monoclinic CoNiSi4 (No. 12), +1.5% uniaxial strain parallel to [001] / DFT-PBE / mean density of states in a window of roughly ±0.4 eV centred on EF: 0.200 states/eV per atom / E_strained − E_unstrained: 1.631 meV per atom / uniaxial stress (tension positive): 2.764 GPa
spinel HgCr2S4, +1.5% uniaxial strain parallel to [001] / DFT-PBE / mean density of states in a window of roughly ±0.4 eV centred on EF: 0.049 states/eV per atom / DOS spin polarization near EF: 39.99 % / largest atomic spin magnetic moment: 3.029 Bohr magnetons [experiment: unstrained HgCr2S4 (Fd-3m): ordered moment 2.71 μB (for Cr, 4.2 K)]
monoclinic TiSnS4 (No. 8) / PBE+D3(BJ) / mean density of states in a window of roughly ±0.4 eV centred on EF: 0.197 states/eV per atom
orthorhombic CoRh2CuAl8 (No. 65), in the unit cell of TiRh2CuAl8 / PW91 / mean density of states in a window of roughly ±0.4 eV centred on EF: 0.423 states/eV per atom